First-principles data

MgZn2S3 (space group Cmc21) by DFT-PBEsol => lowest optical phonon at the zone centre (negative if imaginary) 70.41 cm⁻¹, mean electronic relative permittivity 5.308, long-wavelength refractive index (mean over directions) 2.304
tetragonal LaZn2HgSi (space group I4mm) by DFT-PBEsol => lowest optical phonon at the zone centre (negative if imaginary) 63.48 cm⁻¹
rhombohedral CdZn4SeTe4 (space group R3m), under biaxial strain of +2.4% in the (10-10) plane by DFT-r2SCAN (remark: without LO-TO splitting) => highest zone-center phonon 210 cm-1
tetragonal RuSn2 (space group I4/mcm), under biaxial strain of +1.6% in the (100) plane by optB88-vdW => density of states within about 0.2 eV of the Fermi level 0.638 states/eV per atom
HfAlSi (space group P-62m) by DFT-PBEsol => computed band gap 0.00 eV
tetragonal Fe3CoSn8 (space group P422) by PET-OMat-S (machine-learned potential) (remark: not the ground state) => bulk modulus 75 GPa
hexagonal LaZr3 (space group P-6m2) by DFT-r2SCAN => density 6.611 g/cm³, mean distance to the nearest neighbour 3.190 Å, lattice constant a 3.309 Å, lattice constant c 10.93 Å, mean distance from the La site to its 12 nearest neighbours 3.416 Å
BeS (space group P42/mnm), +1% uniaxial strain along [001] by DFT (LDA) => computed band gap 3.01 eV [measured: unstrained BeS (F-43m): band gap 5.5 eV]
cubic Sc4As3Se (space group Pm-3m) by DFT (LDA) => Poisson's ratio (Hill average) 0.237, longitudinal speed of sound in a polycrystal 5.957 km/s, transverse speed of sound in a polycrystal 3.498 km/s, elastic Debye temperature 431.7 K
wurtzite cadmium selenide (space group P63mc), -0.75% [11-20] uniaxial strain by DFT-r2SCAN (remark: doubtful) => mean electronic relative permittivity 6.402, mean lattice thermal conductivity at 300 K 7.827 W/(m K), lattice thermal conductivity across the c axis at 300 K 7.654 W/(m K), lattice thermal conductivity along the c axis at 300 K 8.171 W/(m K), mean lattice thermal conductivity at 300 K with a single isotope of each element 8.025 W/(m K), long-wavelength refractive index (mean over directions) 2.530 [measured: unstrained CdSe (P63mc): electronic permittivity 6.2, refractive index 2.49; unstrained CdSe (hexagonal, point group 6mm, P63mc): thermal conductivity 6.2 W/(m K) (single crystal, in the basal plane, 293 K), thermal conductivity 6.9 W/(m K) (single crystal, along c, 293 K); unstrained CdSe (wurtzite, P63mc): thermal conductivity 0.09 W/(cm K) (300 K)]
monoclinic CsLiMgTe2 (space group C2/m) by DFT-HSE06 => density 3.969 g/cm³, mean distance to the nearest neighbour 2.996 Å, lattice constant a 15.03 Å, lattice constant b 4.654 Å, lattice constant c 11.65 Å, β of the conventional cell 120.5 °
hexagonal Zr2AlO (space group P63/mmc) by DFT-r2SCAN => resistivity at 300 K 68.5 μΩ cm
tetragonal Ti3MnFe2 (space group P4/mmm) by PET-OMat-S (machine-learned potential) => elastic constant C44 62.95 GPa, Poisson's ratio (Hill average) 0.301, longitudinal speed of sound in a polycrystal 6.603 km/s, transverse speed of sound in a polycrystal 3.524 km/s, elastic Debye temperature 498.6 K
triclinic SrCuAgSiSSe3 (space group P1), fixed SrCuAgGeSSe3 cell by DFT-HSE06 => computed smallest direct gap 1.828 eV
Sc2InAlN4 (space group P2/m) by DFT-PBEsol => electron effective mass 0.49 m_e
orthorhombic ScRhPtAu (space group Pmmm) by SCAN+rVV10 => volume 15.5 Å³/atom